Computed values

crystal & symmetry & case & method & remark & defect formation energy [eV] \\
\hline
PtCuAl4 & P4/mmm & neutral Pt interstitial, 24-atom cell, from the pure elements & GGA-PBE & doubtful: it includes the strain energy of another functional's geometry & -2.03 \\
YAuCu₄ & F-43m & Y_Cu× defect, supercell size: 24 atoms, reference: pure elements & SevenNet-l3i5 (machine-learned potential) & - & 1.37 \\
K₃Cl₂Br & P-6m2 & V_K× defect (next to 3 Br and 3 Cl), supercell size: 24 atoms, reference: pure elements & MACE-MPA-0 (machine-learned potential) & - & 3.96 \\
ordered Cd₀.₇₅Zn₀.₂₅S₀.₅Te₀.₅ & Cmm2 & V_Cd× defect (site 1 of 2), supercell size: 32 atoms, reference: pure elements & PET-OMat-S (machine-learned potential) & - & 2.17 \\
ordered W₀.₂₅Mo₀.₇₅S₂ & Pmm2 & Wᵢ× defect, supercell size: 24 atoms, reference: pure elements & MACE-MPA-0+D3(BJ) (machine-learned potential) & - & 1.37 \\
Mg5Hg3 & P63/mcm & neutral Mg vacancy (5-fold site), 32-atom cell, Mg-rich & PET-OMat-S (machine-learned potential) & - & 0.90 \\
Si₂CGe & P3m1 & Ge_C× defect, supercell size: 36 atoms, reference: pure elements & GGA-PBEsol & - & -0.58 \\
ordered TaMoS₀.₅Se₃.₅ & P3m1 & V_Mo× defect (site 2 of 2), supercell size: 36 atoms, reference: pure elements & GGA-PBEsol & doubtful: it includes the strain energy of another functional's geometry & 5.33 \\
ordered Sc₀.₅In₀.₅N & R-3m & In_Sc× defect, supercell size: 28 atoms, reference: pure elements & AM05 & doubtful: it includes the strain energy of another functional's geometry & 4.43 \\
Hf3ZrN4 & Pm-3m & neutral Hf-on-Zr antisite, 32-atom cell, from the pure elements & PET-MAD-S 1.6 (machine-learned potential) & - & 0.09 \\
3C-SiC & F-43m & neutral C-on-Si antisite, 54-atom cell, C-rich & TPSS & - & 3.08 \\
BaFe₂Se₃ & Cmcm & V_Ba× defect, supercell size: 24 atoms, reference: pure elements & SevenNet-0 (machine-learned potential) & doubtful: it relaxed to a cell whose proportions differ from the given one's by over 8% & 3.99 \\
Si₂CO₆ & C2 & Hᵢ× defect, supercell size: 36 atoms, reference: pure elements & GGA-PBE & doubtful: it includes the strain energy of another functional's geometry & 1.80 \\
sulvanite-type Cu₃TaSe₄ & - & V_Se× defect, supercell size: 32 atoms, reference: pure elements & TPSS & doubtful: it includes the strain energy of another functional's geometry & 3.69 \\
rhombohedral CsGeBr₃ & R3m & Brᵢ× defect, supercell size: 35 atoms, reference: pure elements & PET-OMAD-S (machine-learned potential) & - & -0.15 \\
HfZr2TiN4 & P2/m & neutral N vacancy (next to 1 Hf, 2 Ti and 3 Zr), 32-atom cell, from the pure elements & PET-MAD-S 1.6 (machine-learned potential) & - & 2.95 \\
Nb₃MoS₄Se₄ & Pm & V_Se× defect (site 2 of 4), supercell size: 24 atoms, reference: pure elements & DFT-LDA & doubtful: it includes the strain energy of another functional's geometry & 2.73 \\
Sc2InN3 & P-3m1 & neutral Li interstitial, 48-atom cell, from the pure elements & r²SCAN+rVV10 & - & 2.62 \\
Nb₃Sb & Pm-3n & V_Sb× defect, Nb-rich case, periodic cell with 32 atoms & GGA-PBEsol & - & 4.27 \\
ordered AlAs₀.₅Sb₀.₅ & R3m & V_As× defect, supercell size: 28 atoms, reference: pure elements & SevenNet-l3i5+D3(BJ) (machine-learned potential) & - & 2.85 \\
Ag₃Cd & P6₃/mmc & V_Cd× defect, Ag-rich case, periodic cell with 24 atoms & r²SCAN & - & 0.75 \\
GaAl₂PAs₂ & P3m1 & V_As× defect (next to 1 Al and 3 Ga), supercell size: 24 atoms, reference: pure elements & GGA-PBEsol & - & 3.09 \\
SrAuSi₃ & I4mm & V_Si× defect (4-fold site), +0.75% biaxial epitaxial strain on (001) (ordered-phase indexing), 25-atom simulation cell, elemental phases as reference & PET-OMat-S (machine-learned potential) & - & 0.25 \\
Mg2CdZnO4 & P4/mmm & neutral O vacancy (next to 2 Cd and 4 Mg), 32-atom cell, from the pure elements & PBE+D4 & - & 3.99 \\